First-principles data

Formula, Space group, Case, Theory, Substitution energy [eV]
Hf2CN, P-1, "point defect Ti_Hf (next to 2 C and 4 N), 1 in 16", DFT (PBEsol), 0.5